At the r2SCAN on HSE06 geometries level, Al on C's site next to S on C's site in C (Fd-3m) (charge 0, spin 1/2, about Cs symmetry, nucleus: C with 4 C at 1.51 to 1.58 Å, 2.43 Å from the atom with the most spin, mean of 2 alike) (remark: in a test radical the isotropic part was over 25% off the all-electron value) shows a carbon-13 contact hyperfine coupling of 27.1 MHz and a ¹³C anisotropic hyperfine parameter b (A∥ = a + 2b) of -0.83 MHz. At the PW6B95-D3(BJ)//ωB97X-D3(BJ) level, the reaction of Zn(C₂H₅)(NH₂) with NH₃ to form Zn(NH₂)₂ and C₂H₆ in the gas phase (remark: the same calculation in ωB97M-V missed its lab check on activation energies) shows a ΔH‡ (298 K, singlet path, vs. separated reactants) of 107.1 kJ mol⁻¹. According to RPBE on rescaled r2SCAN geometries, a free-standing (110) nanofilm (thickness 1.12 nm) of Mo₃Si (trimolybdenum silicide) (Pm-3n, no. 223) (13 atomic layers, both faces Si-terminated) (remark: not checked against measurements) has an energy per atom relative to the bulk crystal at 0 K (excess atoms referenced to diamond-structure Si) of 0.237 eV per atom and a 0 K surface excess energy per nominal area with a diamond-cubic silicon reservoir for off-stoichiometric atoms of 1.44 J m-2. At the r2SCAN+rVV10 level, a shorted MIM capacitor with a wurtzite Zn₀.₆₇Mg₀.₃₃O(0001) dielectric and Cu(111) electrodes (8 cation planes thick, ordered alloy with zigzag chains of the rarer cation, fcc Cu strained to fit the film, abrupt single-domain model) (remark: not checked against measurements) shows a principal strain ε_min of the electrode constrained to the film lattice (negative if compressive) of -3.8 % and a highest eigenvalue of the in-plane strain tensor of the electrode matched to the film (tension positive) of -3.7 %. At the transition-state theory on r2SCAN+rVV10 level, one Xe atom in hydrogenated amorphous silicon, with 10% H (modelled as H12Si108) (at one cell's bottleneck, in a ring of 16 Si atoms, centred 1.33 Å from the nearest atom of the undisturbed glass, closest contact Xe to H 2.43 Å) (remark: not checked against measurements; a learned potential made the glass; uncertain by an order of magnitude or more; a real film may be far more permeable) shows a log10 of that cell's dilute-gas permeability in mol/(m s Pa) at 25 °C of -69.4, a log10 of that cell's dilute-gas permeability in mol/(m s Pa) at 200 °C of -49.1 and a log10 of that cell's dilute-gas permeability in mol/(m s Pa) at 400 °C of -38.8. According to PBEsol, the band of the bend of CH bonded to two C (mixed with the skeletal bend at C bonded to two C and Si; the 8th highest in wavenumber of 9 such; one mode per cell) at the reacting site after the step N-H* + SiPh(OMe)3 → N-SiPh(OMe)2* + MeOH on NH₂/NH-terminated β-Si₃N₄(0001) (6.0 NH₂ nm⁻², 6.0 NH nm⁻²) (1.5 nm² cell) (remark: such values missed their lab check in r2SCAN+rVV10; the product may have lower forms) has a vibrational frequency in the harmonic approximation of 729 cm⁻¹. According to r2SCAN+rVV10, Fe 3-atom cluster on α-cristobalite SiO₂(101) with 4.9 F per square nanometre (lowest flat-lying form) (remark: the flat form isn't level) has a shortest Fe-Fe distance in the cluster of 2.21 angstrom, a d_min(F_surf) of 2.04 angstrom, a total Bader charge of the cluster of 0.79 e, a net spin magnetisation of the cluster by Hirshfeld partitioning of 8.1 Bohr magnetons and a cluster–substrate binding energy excluding the relaxation of the detached cluster (positive = bound) of 0.72 eV. At the r2SCAN with a full core hole level, an O atom (neighbours Zn at 1.93 Å (which has 3 O), In at 2.19 Å (6 O), In at 2.20 Å (6 O), In at 2.32 Å (5 O); 2.56 Å from the defect) at an O vacancy (charge +2; the missing O was bonded to 2 In and 2 Zn; nearest metals Zn at 2.4 Å, In at 2.5 Å, Zn at 2.7 Å, In at 2.8 Å and Zn at 2.9 Å) in amorphous indium-zinc oxide (1:1 In:Zn) (1 eV broadening, energy scale calibrated to ZnO's measured peak) (remark: such values missed their lab check; a learned potential made the glass) shows an oxygen K-edge XAS onset (0.25 Mb cross-section threshold) of 531.42 eV, a centroid energy of the O K-edge absorption spectrum between 528 and 548 eV of 538.47 eV, a location of the 1st of 6 maxima in the O K-edge absorption cross-section of 533.0 eV, an energy of the 2nd of 6 peaks in the O K-edge XANES of 534.9 eV, an O K-edge XANES peak position (peak 3 of 6) of 536.8 eV and a X-ray absorption peak energy E_p (O K edge, 4th of 6 peaks) of 539.0 eV.